* Ba3(BO3)As (P63/mmc), at 300 K: r2SCAN meta-GGA κ_ph 1.6 W m⁻¹ K⁻¹, isotopically pure κ_ph 1.7 W m⁻¹ K⁻¹, κ_ph with boundary scattering for 100 nm grains 1.2 W m⁻¹ K⁻¹, thermal diffusivity of the lattice 1.1 mm²/s, isochoric heat capacity Cv 1.44 MJ/(m³ K), anharmonic linewidth/frequency (heat-capacity-weighted, %) 3.7
* Y2Ag2Te3Se (Cm): r2SCAN+rVV10 and r2SCAN elastic stiffness C44 28.3 GPa, elastic stiffness C55 26.1 GPa, elastic stiffness C66 19.1 GPa, elastic stiffness C15 -0.1 GPa, elastic stiffness C25 -0.1 GPa, elastic stiffness C35 -0.2 GPa
* Sr₃LaMnCrO₈ (Amm2): r2SCAN+U and HSE06 max. polar LO freq. 790 cm^-1
* NaAlSi (P4/nmm), p-type conduction: r2SCAN + spin-orbit coupling (remark: The undoped crystal's own electrons and holes change the coefficient by 10 μV/K or more up to 10²¹ per cm³ at 300 K, up to 10²¹ at 600 K and up to 10²¹ at 900 K, and the second set's often at heavier doping and lower temperature too. Those values hang on the overlap, and on giving electrons and holes the same relaxation time. r2SCAN can close a real gap. HSE06 gives these bands no gap) absolute Seebeck coefficient S(T = 600 K) at doping level N = 1e+18 cm⁻³ 55 μV/K, absolute Seebeck coefficient S(T = 600 K) at doping level N = 1e+19 cm⁻³ 55 μV/K, absolute Seebeck coefficient S(T = 600 K) at doping level N = 1e+20 cm⁻³ 59 μV/K, absolute Seebeck coefficient S(T = 600 K) at doping level N = 1e+21 cm⁻³ 53 μV/K
* ZnCrRhO₄ (Imma), T = 600 K: r2SCAN+U κ_ph 21 W m⁻¹ K⁻¹, isotopically pure κ_ph 21 W m⁻¹ K⁻¹, κ_ph with boundary scattering for 100 nm grains 11 W m⁻¹ K⁻¹, thermal diffusivity of the lattice 5.9 mm²/s, isochoric heat capacity Cv 3.57 MJ/(m³ K), anharmonic linewidth/frequency (heat-capacity-weighted, %) 1.0
* ZnScF₅ (C2/c), electrons as charge carriers: r2SCAN + spin-orbit coupling absolute Seebeck coefficient S(T = 900 K) at doping level N = 1e+18 cm⁻³ -683 μV/K, absolute Seebeck coefficient S(T = 900 K) at doping level N = 1e+19 cm⁻³ -485 μV/K, absolute Seebeck coefficient S(T = 900 K) at doping level N = 1e+20 cm⁻³ -294 μV/K, absolute Seebeck coefficient S(T = 900 K) at doping level N = 1e+21 cm⁻³ -140 μV/K
* Mg₅Se₄S (Immm): r2SCAN meta-GGA dominant Raman mode frequency 294 cm^-1, Raman peak area percent (strongest line) 34, scattering efficiency of the most intense Raman band 12 ×10⁻⁹ per cm per sr, Raman scattering efficiency dS/dΩ summed over all modes 34 ×10⁻⁹ per cm per sr, ⟨ε_∞⟩ 5.58
* GaSiO₃ (P3̄1m), T = 300 K: r2SCAN meta-GGA median mean free path of heat-carrying phonons 290 nm, median heat-carrier speed 4.5 km s⁻¹, τ_median of heat-conducting phonons 51 ps